First-principles data

formula	case	functional	remark	formation energy relative to 0.875 perovskite BaTiO3 + 0.125 perovskite BaSnO3 [meV per formula unit]
BaTiO3 (perovskite, 8 f.u. cell, 1 Sn in place of Ti)	fully optimized at 0 GPa	HSE06 on r2SCAN+rVV10 geometries	not checked against measurements	-4.5